CaNiFeO(PO4)2 (Pnma) was studied in r2SCAN+U, where its mean atomic volume equals 12 Å3/atom.
Within r²SCAN, PtAg6 (R-3m) is found to have a CIELAB lightness L* of 85, an a* value of 3, a b* of 4 and a chroma C* of 5.
Li2HfCl6 (P-31c) was studied in r2SCAN+rVV10, where its computed direct band gap equals 4.64 eV and its computed E_g (with SOC) equals 4.44 eV.
Within r2SCAN+rVV10 shifted to the HSE06 gap, RbZnP (P-6m2) is found to have an ordinary refractive index at 589 nm of 3.20 and a RI at 589 nm (along c) of 2.33.
Within r²SCAN, Ba8ZrTi7O24 (I4mm) is found to have an electron mass m* in the basal (ab) plane of 0.50 m₀.
Within r2SCAN+rVV10, BiC3N3H6S6 (P-1) is found to have a nitrogen 2p occupation number per atom of 3.9, a barycentre of the filled part of the N 2p band referenced to the valence band edge E_v of -6.40 eV, a hydrogen 1s occupation number per atom of 0.5, a barycentre of the filled part of the H 1s band referenced to the valence band edge E_v of -8.23 eV, a sulfur 3p occupation number per atom of 4.3 and a barycentre of the filled part of the S 3p band referenced to the valence band edge E_v of -1.97 eV.
SrNi2Si (Pmmn) was studied in r²SCAN, where its elastic constant C11 equals 200 GPa, its elastic constant C12 equals 51.2 GPa, its elastic constant C13 equals 36.4 GPa, its elastic constant C22 equals 129 GPa, its elastic constant C23 equals 51.4 GPa and its elastic constant C33 equals 113 GPa.
Ba3MgGa2 (P21/c) was studied in r²SCAN, where its net magnetic moment μ equals 0.0 μB per atom.
LiNiCl4 (P-1) was studied in HSE, where its computed direct band gap equals 1.58 eV.
SmSbO4 (P21/c) was studied in r2SCAN shifted to the HSE06 gap, where its index of refraction at 589 nm along a principal axis tilted 20° from a equals 1.96, its refractive index (589 nm, 30° from c) equals 2.00 and its refractive index at 589 nm for light polarized along b equals 2.01.
Cr4Mn (C2/m) was studied in r²SCAN, where its ρλ product along the least favorable axis equals 19.5 ×10⁻¹⁶ Ω m².
Within r²SCAN, Y4Au3Sn (Pmm2) is found to have an yttrium 4d occupation number per atom of 2.0, a barycentre of the filled part of the Y 4d band referenced to the Fermi energy of -2.23 eV, a gold 5d occupation number per atom of 9.5, a barycentre of the filled part of the Au 5d band referenced to the Fermi energy of -5.08 eV, a tin 5s occupation number per atom of 1.4 and a barycentre of the filled part of the Sn 5s band referenced to the Fermi energy of -7.61 eV.
Within r²SCAN, Y3Ge2S (Immm) is found to have a mean atoms-in-molecules (AIM) charge on Y of 1.73 e, a mean atoms-in-molecules (AIM) charge on Ge of -1.83 e and a mean atoms-in-molecules (AIM) charge on S of -1.54 e.
Er2GeCl2 (P-3m1) was studied in r2SCAN+rVV10, where its m* of holes parallel to the (001) plane equals 0.64 m₀ and its hole effective mass along c equals 18 m₀.
TaMoCo (Ima2) was studied in r²SCAN, where its ρλ product along the least favorable axis equals 12.2 ×10⁻¹⁶ Ω m².
Within r2SCAN+U+rVV10, K3NaCr2Br9 (P-3m1) is found to have a VB effective density of states at 300 K of 1.8e+20 per cm³, a spacing between the uppermost valence band and the next one of like spin of 1.15 eV and a splitting between the highest spin-up and highest spin-down valence states of 1.21 eV.